With r²SCAN + T-matrix and Boltzmann transport, we obtain for Ce on the In site in ZnInGaO4 in R3m, No. 160 (ordered host, 1×10²⁰ defects per cm³ in charge state +1, excluding free-carrier scattering) (remark: this method missed its lab check on dopants that give free carriers; the real, disordered material conducts heat much less well) a mean rate of pure mass-difference scattering of phonons by defects at 0.5 THz of 0.00079 ns⁻¹, a mean rate of pure mass-difference scattering of phonons by defects at 1 THz of 0.013 ns⁻¹, a mean rate of pure mass-difference scattering of phonons by defects at 1.5 THz of 0.079 ns⁻¹, a mean rate of pure mass-difference scattering of phonons by defects at 2 THz of 0.31 ns⁻¹, a mean rate of pure mass-difference scattering of phonons by defects at 3 THz of 6.4 ns⁻¹ and a mean rate of pure mass-difference scattering of phonons by defects at 4 THz of 6.0 ns⁻¹. Calculations on Ni on the In site in zinc-blende InP (1 × 10^20 defects per cm^3, each with charge -1 and 2 unpaired electrons, no phonon scattering by free carriers) with r²SCAN + T-matrix and Boltzmann transport (remark: this method missed its lab check on dopants that give free carriers; leaves out scattering by the defect's spin or reorientation) yield a mean rate of pure mass-difference scattering of phonons by defects at 0.5 THz of 0.012 ns⁻¹, a mean rate of pure mass-difference scattering of phonons by defects at 1 THz of 0.24 ns⁻¹, a mean rate of pure mass-difference scattering of phonons by defects at 1.5 THz of 1.9 ns⁻¹, a mean rate of pure mass-difference scattering of phonons by defects at 2 THz of 12 ns⁻¹ and a mean rate of pure mass-difference scattering of phonons by defects at 3 THz of 64 ns⁻¹.